Simulation summary

* Al7ScN8 in Cm, Au on the Al site, atomically ordered alloy, substitution at the 2a Wyckoff site, 4 neighbouring N atoms, average site–N distance 1.91 Å: r2SCAN (remark: this charge state isn't settled) r_min(Au–N), charge state q = +2 2.08 Å, off-center distance of the Au dopant, charge state +2 0.31 Å, r_min(Au–N), charge state q = 0 2.13 Å, off-center distance of the Au dopant, charge state 0 0.20 Å